Calculated properties

| Formula | Symmetry | Case | Method | Remark | Formation energy [eV] | measured |
|---|---|---|---|---|---|---|
| Ge$_2$SiN$_4$ | Cc, no. 9 | neutral Li in an interstitial position, relative to the pure elements, supercell of 28 atoms | r2SCAN meta-GGA | doubtful: it includes the strain energy of another functional's geometry | 3.27 | - |
| thenardite (Na2SO4) | Fddd | neutral O interstitial, 28-atom cell, from the pure elements | MACE-MPA-0+D3(BJ) (machine-learned potential) | - | 1.88 | - |
| Ga3AlAs4 | P3m1 | neutral As vacancy (site 1 of 4), 32-atom cell, from the pure elements | MACE-MPA-0 (machine-learned potential) | - | 3.29 | - |
| Li$_7$Mg intermetallic | P$\bar{6}$m2, no. 187 | neutral Li monovacancy (site 3 of 3), 48-atom supercell, Mg-rich conditions | DFT (PBE) | doubtful: it includes the strain energy of another functional's geometry | 0.71 | - |
| Ga3AlN3As | P3m1 | neutral N-on-As antisite, 32-atom cell, from the pure elements | WC | doubtful: it includes the strain energy of another functional's geometry | -1.65 | - |
| indium aluminum oxide (InAlO$_3$) | P6$_3$/mmc, no. 194 | neutral In monovacancy, relative to the pure elements, supercell of 30 atoms | PBE+D3(BJ) | doubtful: it includes the strain energy of another functional's geometry | 8.76 | - |
| GeSiN$_2$O | Cm, no. 8 | neutral O monovacancy (next to 2 Ge), relative to the pure elements, supercell of 30 atoms | DFT (PBEsol) | doubtful: it includes the strain energy of another functional's geometry | 3.06 | - |
| AlTaN$_2$O | Cc, no. 9 | neutral Al monovacancy, relative to the pure elements, supercell of 40 atoms | SevenNet-0 (machine-learned potential) | - | 9.47 | - |
| LaIrIn$_5$ intermetallic | P4/mmm, no. 123 | neutral La monovacancy, relative to the pure elements, supercell of 28 atoms | optB88-vdW | - | 2.81 | - |
| delafossite copper indium oxide | R$\bar{3}$m, no. 166 | neutral In monovacancy, relative to the pure elements, supercell of 28 atoms | DFT (PBEsol) | - | 5.57 | - |
| TiSn$_3$S$_7$Se | - | neutral Se-on-S antisite defect (site 3 of 5) in a sheet, relative to the pure elements, supercell of 36 atoms | DFT (PBE) | - | 0.12 | - |
| alpha-elemental tin | Fd$\bar{3}$m, no. 227 | neutral single vacancy, relative to the pure elements, supercell of 32 atoms | MACE-MPA-0 (machine-learned potential) | - | 1.01 | Sn (I41/amd): vacancy formation energy 0.51 eV (assignment to single vacancy uncertain) |
| indium gallium aluminum arsenide (In$_2$Ga$_3$AlAs$_6$) | Pm, no. 6 | neutral Al-on-In antisite defect (site 1 of 2), relative to the pure elements, supercell of 24 atoms | MACE-MPA-0 (machine-learned potential) | - | -0.50 | - |
| ordered CdS$_{0.5}$Se$_{0.5}$ | P4/mmm, no. 123 | neutral Se monovacancy, relative to the pure elements, supercell of 32 atoms | DFT (PBEsol) | doubtful | 1.90 | - |
| MoSeTe | P-6m2 | neutral Mo vacancy (next to 6 Te), 24-atom cell, from the pure elements | rev-vdW-DF2 | - | 2.79 | - |
| InAl3O6 | R-3 | neutral Al interstitial, 30-atom cell, from the pure elements | DFT (PBE) | doubtful: it includes the strain energy of another functional's geometry | 3.29 | - |
| Zr$_2$Ir intermetallic | I4/mcm, no. 140 | neutral Zr-on-Ir antisite defect, 24-atom supercell, Zr-rich conditions | SCAN | doubtful: it includes the strain energy of another functional's geometry | 1.02 | - |
| Ga2Al2GeO8 | C2/m | neutral Ga-on-Al antisite, 26-atom cell, from the pure elements | DFT (PBEsol) | - | 3.04 | - |
| Ba$_2$LaCu$_2$TlO$_7$ | Pmm2, no. 25 | neutral O monovacancy (site 4 of 4), relative to the pure elements, supercell of 26 atoms | r2SCAN meta-GGA | doubtful: it includes the strain energy of another functional's geometry | 2.57 | - |
| Co$_3$Al$_2$GeO$_8$ | Imm2, no. 44 | neutral Co monovacancy (4-fold site), relative to the pure elements, supercell of 28 atoms | r2SCAN meta-GGA | doubtful: it includes the strain energy of another functional's geometry | 3.13 | - |
| Mg3Cd | P63/mmc | neutral C interstitial, 24-atom cell, Cd-rich | PBEsol+D3(BJ) | doubtful: it includes the strain energy of another functional's geometry | 1.15 | - |
| CsCl-type AgY | - | neutral Ag monovacancy, 32-atom supercell, Y-rich conditions | revTPSS | doubtful: it includes the strain energy of another functional's geometry | 0.91 | - |
| SnGe$_2$SeTe$_2$ | P3m1, no. 156 | neutral Sn-on-Ge antisite defect (6-fold site), relative to the pure elements, supercell of 24 atoms | DFT (PBEsol) | doubtful: it includes the strain energy of another functional's geometry | -0.44 | - |
| calcium hafnium oxide (Ca$_6$HfO$_8$) | Fm$\bar{3}$m, no. 225 | neutral Ca monovacancy, relative to the pure elements, supercell of 30 atoms | MACE-MPA-0 (machine-learned potential) | - | 7.49 | - |